Simulation summary

Calculations on a nanosheet of plutonium triiodide (PuI3) with BLYP+U yield an ionization potential of 5.6 eV.
With DFT-PBEsol, we obtain for a sheet of Ge2SeTe (+0.75% biaxial strain in its plane) (remark: doubtful) an ionization potential of 4.3 eV.
With DFT-PBEsol, we obtain for a nanosheet of ScSbSe3 (+0.8% biaxial strain in its plane) (remark: doubtful) an ionization potential of 6.2 eV.
With MGGAC, we obtain for a nanosheet of USbAsO6 (+3% biaxial strain in its plane) (remark: doubtful) an ionization potential of 7.1 eV.
Calculations on a nanosheet of scandium chloride (ScCl3) with HSEsol yield an ionization potential of 9.1 eV.
With DFT-PBEsol, we obtain for a nanosheet of ordered Hf0.75Ti0.25S2 (+3% biaxial strain in its plane) an ionization potential of 6.4 eV.
Calculations on a sheet of SnSSe with DFT-PBEsol (remark: doubtful) yield an ionization potential of 6.3 eV.
With DFT-HSE06, we obtain for a nanosheet of americium oxybromide (AmOBr) (+1.5% biaxial strain in its plane) an ionization potential of 6.7 eV.